Ba2PdTeO6 in C2/m was studied in r2SCAN meta-GGA, where its elastic constant (C11) equals 149 GPa, its elastic constant (C12) equals 72.2 GPa, its elastic constant (C13) equals 80.1 GPa, its elastic constant (C22) equals 158 GPa, its elastic constant (C23) equals 71.3 GPa and its elastic constant (C33) equals 186 GPa.